Task: estimate the PET-OMat-S (machine-learned potential) result for Co$_{8}$Pt [I4/mmm, no. 139].
Answer: ΔE$_{f}$ -0.01 eV per atom